Computed values

Task: estimate the r2SCAN+rVV10 result for a free-standing (001) film of 4 cation layers cut from antipolar orthorhombic (Pbca) Hf0.5Zr0.5O2 (indexed on a 10.0 × 5.2 × 5.1 Å cell, Hf and Zr in alternate planes, bare) (remark: this method missed its lab check).
Answer: (d_1,2 − d_bulk)/d_bulk for cation planes numbered from the surface (mean over both sides of the slab) -2.0 % and (d_2,3 − d_bulk)/d_bulk for cation planes numbered from the surface (mean over both sides of the slab) 0.3 %

Task: estimate the r2SCAN+rVV10 result for a free-standing ZrO₂ slab (parent phase: non-polar orthorhombic Pbcn, orientation: (111), cation layers: 2) (pristine surface, indexed using lattice parameters 5.0, 5.6 and 5.2 Å) (remark: this method missed its lab check; the Pbcn crystal isn't quite a minimum; it may have no barrier to the lower form; only metastable).
Answer: (d_1,2 − d_bulk)/d_bulk for cation planes numbered from the surface (mean over both sides of the slab) 0.4 %

Task: estimate the r2SCAN+rVV10 result for a free-standing (-111) film of 6 cation layers cut from monoclinic (P21/c) HfO2 (2×1 cell, bare) (remark: this method missed its lab check).
Answer: (d_1,2 − d_bulk)/d_bulk for cation planes numbered from the surface (mean over both sides of the slab) 0.5 %, (d_2,3 − d_bulk)/d_bulk for cation planes numbered from the surface (mean over both sides of the slab) 0.1 % and (d_3,4 − d_bulk)/d_bulk for cation planes numbered from the surface (mean over both sides of the slab) 0.1 %

Q: What does r2SCAN+rVV10 give for a free-standing (100) film of 5 cation layers cut from body-centred tetragonal (P42/mnm) ZnO (pristine surface, indexed using lattice parameters 5.5, 5.5 and 3.3 Å) (remark: this method missed its lab check)?
A: The (d_1,2 − d_bulk)/d_bulk for cation planes numbered from the surface (mean over both sides of the slab) is -4.5 % and the (d_2,3 − d_bulk)/d_bulk for cation planes numbered from the surface (mean over both sides of the slab) is -1.1 %.

Task: estimate the r2SCAN+rVV10 result for a free-standing (100) film of 5 cation layers cut from body-centred tetragonal (P42/mnm) AlN (indexed on a 5.3 × 5.3 × 3.1 Å cell, bare) (remark: this method missed its lab check).
Answer: (d_1,2 − d_bulk)/d_bulk for cation planes numbered from the surface (mean over both sides of the slab) -5.3 % and (d_2,3 − d_bulk)/d_bulk for cation planes numbered from the surface (mean over both sides of the slab) -1.3 %

Task: estimate the r2SCAN+rVV10 result for a free-standing (0001) film of 6 cation layers cut from hexagonal (P-3m1) La2O3 (pristine surface, indexed using lattice parameters 3.9, 3.9 and 6.1 Å) (remark: this method missed its lab check).
Answer: (d_1,2 − d_bulk)/d_bulk for cation planes numbered from the surface (mean over both sides of the slab) 0.1 %, (d_2,3 − d_bulk)/d_bulk for cation planes numbered from the surface (mean over both sides of the slab) 0.0 % and (d_3,4 − d_bulk)/d_bulk for cation planes numbered from the surface (mean over both sides of the slab) -0.2 %

Task: estimate the r2SCAN+rVV10 result for an unsupported MgO(100) film (NaCl structure, Fm-3m, 8 cation layers) (2×2 surface unit cell, area 35 Å², NH₃ adsorbed on both sides, 2 on each) (remark: not checked against measurements).
Answer: (d_1,2 − d_bulk)/d_bulk for cation planes numbered from the surface (mean over both sides of the slab) -0.6 %, (d_2,3 − d_bulk)/d_bulk for cation planes numbered from the surface (mean over both sides of the slab) 0.3 %, (d_3,4 − d_bulk)/d_bulk for cation planes numbered from the surface (mean over both sides of the slab) 0.0 % and (d_4,5 − d_bulk)/d_bulk for cation planes numbered from the surface (mean over both sides of the slab) 0.1 %

Task: estimate the r2SCAN+rVV10 result for a free-standing (100) film of 4 cation layers cut from anatase (I41/amd) TiO2 (bare) (remark: this method missed its lab check).
Answer: (d_1,2 − d_bulk)/d_bulk for cation planes numbered from the surface (mean over both sides of the slab) -21.5 % and (d_2,3 − d_bulk)/d_bulk for cation planes numbered from the surface (mean over both sides of the slab) 21.5 %